First-principles data

Task: estimate the ωB97M-V/SMD//B3LYP-D4 result for the attack of Cl⁻(aq) that cleaves the Al–O linkage in Al(OH)2(H2O)–OSi(OH)3 (a molecular model of aluminum silicate) (extra explicit waters: 3, etchant: 1 M, path: new group binds to the metal first) (remark: this method missed its lab check; includes the metal's uptake of water; the metal may hold too few waters; forms with a further bridge, which can be much lower, were left out).
Answer: G_rel of the reactant complex (RC) at 25 °C, with the infinitely separated reactants set to zero -19.6 kJ/mol, G_rel of the Al–Cl bond-forming, H-transfer transition state TS1 (25 °C, zero at separated reactants) 33.1 kJ/mol, intermediate free energy referenced to the free reactants (bond not yet broken, entering group other than water bonded to the metal, 25 °C) 21.3 kJ/mol, relative free energy of TS2 at 25 °C (Al-O cleavage, separated reactants taken as zero) 35.8 kJ/mol and ΔG(separated reactants → product complex) at 25 °C 13.4 kJ/mol

Q: What does DLPNO-CCSD(T)/CBS//B3LYP-D4 plus ωB97M-V/SMD solvation give for the aqueous reaction Si(NH2)2F-NHSiH3 + HF2⁻ (Si–N scission, SiN_x cluster model) (explicit solvation by 2 further H2O, 1 mol dm⁻³ etchant, by an associative mechanism) (remark: this method missed its lab check)?
A: The G_rel of the reactant complex (RC) at 25 °C, with the infinitely separated reactants set to zero is 24.0 kJ/mol, the Gibbs free energy change at 25 °C from the separated reactants to transition state 1 (Si-F bond-forming step) is 50.4 kJ/mol, the relative free energy ΔG of the adduct IM1 at 25 °C (separated reactants taken as zero) is 12.5 kJ/mol, the ΔG(TS2, 2 H transfers) vs. separated reactants at 25 °C is 14.4 kJ/mol, the relative free energy at 25 °C of the adduct formed as the second intermediate, with the sum of the isolated reactants set to zero is -30.6 kJ/mol and the ΔG(TS3, Si–F formation) vs. separated reactants at 25 °C is 30.4 kJ/mol.

Q: What does PBE0-D3(BJ)/SMD//B3LYP-D4 give for the scission by aqueous HF2⁻ of the Ge–N bond in a Ge(OH)3-NH2 cluster modeling the oxidized surface of germanium nitride (explicit solvation by 3 further H2O, 1 mol dm⁻³ etchant, by an associative mechanism) (remark: this method missed its lab check)?
A: The G_rel of the reactant complex (RC) at 25 °C, with the infinitely separated reactants set to zero is 7.6 kJ/mol, the Gibbs free energy change at 25 °C from the separated reactants to transition state 1 (Ge-F bond-forming step) is 26.0 kJ/mol, the relative free energy ΔG of the adduct IM1 at 25 °C (separated reactants taken as zero) is -20.0 kJ/mol, the ΔG‡(TS2) with respect to the separated reactants for Ge–F bond formation at 25 °C is 11.3 kJ/mol, the relative free energy at 25 °C of the adduct formed as the second intermediate, with the sum of the isolated reactants set to zero is -20.5 kJ/mol and the ΔG(TS3, Ge–N cleavage) vs. separated reactants at 25 °C is 11.5 kJ/mol.

Q: What does ωB97M-V/C-PCM//B3LYP-D4 give for the breaking of the Si-O bond in a cluster model of SiO2, Si(OH)3-OSi(OH)3, on reaction with H3PO4 in the aqueous phase (explicit solvation by 3 further H2O, 1 mol dm⁻³ etchant, by an associative mechanism) (remark: this method missed its lab check)?
A: The G_rel of the reactant complex (RC) at 25 °C, with the infinitely separated reactants set to zero is 16.3 kJ/mol, the relative free energy ΔG of the adduct IM1 at 25 °C (separated reactants taken as zero) is 59.2 kJ/mol, the relative free energy at 25 °C of the adduct formed as the second intermediate, with the sum of the isolated reactants set to zero is 69.2 kJ/mol and the ΔG(separated reactants → product complex) at 25 °C is 16.8 kJ/mol.

Task: estimate the DLPNO-CCSD(T)/CBS//B3LYP-D4 plus ωB97M-V/SMD solvation result for hydrolysis of SiF3–OSiH3 (a cluster mimicking SiO2) at the Si–O bond promoted by HF(aq) (explicit solvation by 3 further H2O, 1 mol dm⁻³ etchant, by an associative mechanism) (remark: this method missed its lab check).
Answer: G_rel of the reactant complex (RC) at 25 °C, with the infinitely separated reactants set to zero 30.4 kJ/mol, Gibbs free energy change at 25 °C from the separated reactants to transition state 1 (Si-O bond-forming step) 44.3 kJ/mol, relative free energy ΔG of the adduct IM1 at 25 °C (separated reactants taken as zero) 25.7 kJ/mol, ΔG(TS2, 2 H transfers) vs. separated reactants at 25 °C 41.6 kJ/mol, relative free energy at 25 °C of the adduct formed as the second intermediate, with the sum of the isolated reactants set to zero 30.1 kJ/mol and relative Gibbs energy of intermediate 3 (adduct, 25 °C, separated reactants = 0) 47.1 kJ/mol

Q: What does ωB97M-V/C-PCM//B3LYP-D4 give for the aqueous cleavage of the Ge-Ge bond of GeH2(GeH3)-GeH3 (a cluster model of germanium) by acid hydrolysis with H3O⁺ (3 further explicit waters, etchant at 1 mol/L, direct path with no adduct) (remark: this method missed its lab check)?
A: The G_rel of the reactant complex (RC) at 25 °C, with the infinitely separated reactants set to zero is 59.1 kJ/mol, the ΔG(separated reactants → TS, 25 °C) for concerted Ge–O formation, Ge–Ge cleavage and 2 H transfers is 205.5 kJ/mol and the ΔG(separated reactants → product complex) at 25 °C is 67.9 kJ/mol.

Q: What does PBE0-D3(BJ)/SMD//B3LYP-D4 give for Ge–O bond cleavage in GeF3-OSiH3 (a cluster model of SiGe oxide) by HCl in aqueous solution (3 more waters included explicitly, 1 mol dm⁻³ etchant with its components already associated, proceeds associatively) (remark: this method missed its lab check)?
A: The G_rel of the reactant complex (RC) at 25 °C, with the infinitely separated reactants set to zero is 34.3 kJ/mol, the relative free energy ΔG of the adduct IM1 at 25 °C (separated reactants taken as zero) is -22.7 kJ/mol, the Gibbs free energy ΔG at 25 °C of the second transition state, in which the Ge–O bond forms and hydrogen is transferred, referenced to infinitely separated reactants is -8.8 kJ/mol, the relative free energy at 25 °C of the adduct formed as the second intermediate, with the sum of the isolated reactants set to zero is -22.4 kJ/mol, the relative Gibbs energy of intermediate 3 (adduct, 25 °C, separated reactants = 0) is -29.6 kJ/mol and the ΔG for forming the fourth intermediate, an adduct, from the isolated reactants at 25 °C is -5.7 kJ/mol.

Task: estimate the r2SCAN-D4/SMD//B3LYP-D4 result for the aqueous cleavage of the Ge-S bond of GeH2(OH)-SGeH3 (a cluster model of GeS2) by acid hydrolysis with H3O⁺ (3 further explicit waters, etchant at 1 mol/L, direct path with no adduct) (remark: this method missed its lab check; probably too high, as the hydronium must stay beside the bond).
Answer: G_rel of the reactant complex (RC) at 25 °C, with the infinitely separated reactants set to zero 22.9 kJ/mol, ΔG(TS) vs. isolated reactants at 25 °C (Ge–O formation, Ge–S scission, 2 H transfers) 90.2 kJ/mol and ΔG(separated reactants → product complex) at 25 °C 50.0 kJ/mol

Task: estimate the PBE0-D3(BJ)/SMD//B3LYP-D4 result for the breaking of the Hf-O bond in a cluster model of HfO2, Hf(OH)3-OHf(OH)3, on reaction with NH3 in the aqueous phase (extra explicit waters: 3, etchant: 1 M, path: new group binds to the metal first) (remark: this method missed its lab check; includes the metal's uptake of water; the metal may hold too few waters; forms with a further bridge, which can be much lower, were left out).
Answer: G_rel of the reactant complex (RC) at 25 °C, with the infinitely separated reactants set to zero -56.5 kJ/mol, Gibbs free energy change at 25 °C from the separated reactants to transition state 1 (Hf-N bond-forming step) -35.5 kJ/mol, intermediate free energy referenced to the free reactants (bond not yet broken, entering group other than water bonded to the metal, 25 °C) -86.5 kJ/mol, relative free energy of TS2 at 25 °C (Hf-O cleavage, separated reactants taken as zero) -26.4 kJ/mol and ΔG(separated reactants → product complex) at 25 °C -39.4 kJ/mol

Q: What does ωB97M-V/C-PCM//B3LYP-D4 give for the aqueous cleavage of the Ti-N bond of Ti(NH2)3-NHTi(NH2)3 (a cluster model of a nitrogen-rich nitride of Ti) by H2O2 (keeping its O-O bond) (extra explicit waters: 3, etchant: 1 M, path: new group binds to the metal first) (remark: this method missed its lab check; includes the metal's uptake of water; the metal may hold too few waters; forms with a further bridge, which can be much lower, were left out)?
A: The G_rel of the reactant complex (RC) at 25 °C, with the infinitely separated reactants set to zero is -323.4 kJ/mol, the free energy of intermediate 1 (bond not yet cleaved, new ligand other than water bound to the metal) at 25 °C with respect to the separated reactants is -351.2 kJ/mol, the free energy of the hydrogen-transfer transition state TS2 with respect to the isolated reactants at 25 °C is -339.7 kJ/mol, the ΔG of the second intermediate vs. separated reactants (bond intact, new ligand other than H2O on the metal, 25 °C) is -359.6 kJ/mol, the ΔG(TS3, Ti–N cleavage) vs. separated reactants at 25 °C is -321.2 kJ/mol and the ΔG(separated reactants → product complex) at 25 °C is -415.3 kJ/mol.

Task: estimate the LC-ωPBE-D3(BJ)/SMD//B3LYP-D4 result for Si–O bond cleavage in Si(OSiH3)3-OH (a cluster model of SiO2) by F⁻ in aqueous solution (explicit solvation by 3 further H2O, 1 mol dm⁻³ etchant, by an associative mechanism) (remark: this method missed its lab check).
Answer: G_rel of the reactant complex (RC) at 25 °C, with the infinitely separated reactants set to zero 25.5 kJ/mol, Gibbs free energy change at 25 °C from the separated reactants to transition state 1 (Si-F bond-forming step) 56.4 kJ/mol, Gibbs free energy change for forming the intermediate adduct from the separated reactants at 25 °C 37.6 kJ/mol, free energy of the second transition state (Si–O bond breaking and hydrogen transfer) with respect to the isolated reactants at 25 °C 97.7 kJ/mol and ΔG(separated reactants → product complex) at 25 °C 33.0 kJ/mol

Q: What does ωB97M-V/C-PCM//B3LYP-D4 give for cleavage of the Si–O bond in Si(CH3)2(OH)-OH, a molecular model of low-k organosilicate glass, by the F⁻ ion in water (explicit solvation by 3 further H2O, 1 mol dm⁻³ etchant, by an associative mechanism) (remark: this method missed its lab check)?
A: The G_rel of the reactant complex (RC) at 25 °C, with the infinitely separated reactants set to zero is 17.2 kJ/mol, the Gibbs free energy change at 25 °C from the separated reactants to transition state 1 (Si-F bond-forming step) is 75.5 kJ/mol, the Gibbs free energy change for forming the intermediate adduct from the separated reactants at 25 °C is 57.4 kJ/mol, the relative free energy of TS2 at 25 °C (Si-O cleavage, separated reactants taken as zero) is 89.0 kJ/mol and the ΔG(separated reactants → product complex) at 25 °C is 28.5 kJ/mol.

Task: estimate the PBE0-D3(BJ)/SMD//B3LYP-D4 result for the aqueous cleavage of the Ge-H bond of Ge(SiH3)3-H (a cluster model of SiGe) by F⁻ (3 further explicit waters, etchant at 1 mol/L, direct path with no adduct) (remark: this method missed its lab check).
Answer: G_rel of the reactant complex (RC) at 25 °C, with the infinitely separated reactants set to zero 36.9 kJ/mol, Gibbs energy of the first transition state relative to the separated reactants (Ge-F forms, Ge-O forms and Ge-H breaks, 25 °C) 186.3 kJ/mol, G(intermediate) − G(separated reactants) at 25 °C (bond broken, new group on the center) 185.7 kJ/mol, free energy of the hydrogen-transfer transition state TS2 with respect to the isolated reactants at 25 °C 185.3 kJ/mol and ΔG(separated reactants → product complex) at 25 °C 74.8 kJ/mol

Task: estimate the DLPNO-CCSD(T)/CBS//B3LYP-D4 plus ωB97M-V/SMD solvation result for Si-H cleavage by H2O(l) in Si(SiH3)2(OH)-H (cluster model for Si) (pure water, 3 explicit water molecules added, via the associative pathway) (remark: this method missed its lab check).
Answer: G_rel of the reactant complex (RC) at 25 °C, with the infinitely separated reactants set to zero 14.4 kJ/mol, Gibbs free energy change for forming the intermediate adduct from the separated reactants at 25 °C 106.6 kJ/mol, ΔG(TS2, Si–H cleavage + H transfer) vs. separated reactants at 25 °C 111.6 kJ/mol and ΔG(separated reactants → product complex) at 25 °C -57.8 kJ/mol

Task: estimate the r2SCAN-D4/SMD//B3LYP-D4 result for the aqueous cleavage of the In-O bond of In(OH)2(H2O)-OGa(OH)2(H2O) (a cluster model of an oxide of In, Ga, Zn or Sn, such as IGZO or ITO) by oxalic acid (extra explicit waters: 3, etchant: 1 M, path: new group binds to the metal first) (remark: this method missed its lab check; includes the metal's uptake of water; the metal may hold too few waters; forms with a further bridge, which can be much lower, were left out).
Answer: G_rel of the reactant complex (RC) at 25 °C, with the infinitely separated reactants set to zero -19.8 kJ/mol, Gibbs free energy change at 25 °C from the separated reactants to transition state 1 (In-O bond-forming step) 0.6 kJ/mol, free energy of intermediate 1 (bond not yet cleaved, new ligand other than water bound to the metal) at 25 °C with respect to the separated reactants -56.8 kJ/mol, ΔG of the second intermediate vs. separated reactants (bond intact, new ligand other than H2O on the metal, 25 °C) -115.5 kJ/mol, ΔG(TS3, In–O cleavage) vs. separated reactants at 25 °C -46.3 kJ/mol and ΔG(separated reactants → product complex) at 25 °C -81.3 kJ/mol

Q: What does ωB97M-V/C-PCM//B3LYP-D4 give for the aqueous cleavage of the Si-O bond of SiF3-OB(OH)3⁻ (a cluster model of borosilicate glass) by HF with H3O⁺ (3 more waters included explicitly, 1 mol dm⁻³ etchant with its components already associated, proceeds associatively) (remark: this method missed its lab check)?
A: The G_rel of the reactant complex (RC) at 25 °C, with the infinitely separated reactants set to zero is -44.0 kJ/mol, the G_rel of the Si–F bond-forming, H-transfer transition state TS1 (25 °C, zero at separated reactants) is -15.9 kJ/mol, the relative free energy ΔG of the adduct IM1 at 25 °C (separated reactants taken as zero) is -56.7 kJ/mol, the relative free energy at 25 °C of the adduct formed as the second intermediate, with the sum of the isolated reactants set to zero is -43.3 kJ/mol, the ΔG(TS3, Si–O formation) vs. separated reactants at 25 °C is -30.9 kJ/mol and the relative Gibbs energy of intermediate 3 (adduct, 25 °C, separated reactants = 0) is -60.5 kJ/mol.